Simulation summary

1. TiHfCN (space group P4/mmm, no. 123): DFT (PBEsol) Debye temperature derived from elastic moduli 674.6 K
2. TiAg2Al (space group P4mm, no. 99): DFT (r2SCAN) Debye temperature derived from elastic moduli 333.6 K